DFT results

[PW91] Al1 In2 Lu1 (P4/mmm, no. 123), using the LuIn2Ga cell parameters (remark: doubtful: the k-mesh, or the interpolation on it, may be too coarse): density of states N(E) averaged over approximately E_F ± 0.2 eV = 0.455 states/eV per atom, avg. Fermi velocity v_F = 6.606 10⁵ m/s
[RPBE] N2 Nb1 Ti1 (P4/mmm, no. 123) (remark: doubtful): avg. Fermi velocity v_F = 7.236 10⁵ m/s
[LDA] Mn2 Se1 Te1 (R-3m, no. 166), shear strain of +4.5% between the [11-20] and [0001] directions: largest single-site spin moment (m_max) = 4.343 μB
[GGA-PBE] C1 Sn1 (P63mc, no. 186): calculated minimum direct band gap = 0.732 eV
[GGA-PBE] O3 W1 (P4/nmm, no. 129): total energy with respect to the P-421m structure = 3.99 meV/atom
[PET-MAD-S 1.6 (machine-learned potential)] F1 P1 Pb1 Sn1 (Amm2, no. 38) (remark: doubtful: it relaxed to a cell whose proportions differ from the given one's by over 8%; without LO-TO splitting): highest Γ-point phonon frequency = 317 1/cm
[LDA] In4 S2 Se1 Te1 (P3m1, no. 156) (remark: doubtful: the gap is so narrow that the bands may be inverted): electron band mass = 0.05 mₑ
[GGA-PBE] C2 Ge1 Sn3 (P63mc, no. 186): calculated energy gap = 0.00 eV